Calculated properties

[DFT-LDA] Ga5Al3Ca2 in Amm2 (remark: doubtful: it includes the strain energy of another functional's geometry): ΔE relative to the C222 configuration = 69.36 meV/atom